DFT results

Bi2InO4F (C2/m), +0.8% biaxial strain in the (001) plane; PBEsol+D3(BJ); volume: 13.9 Å³/atom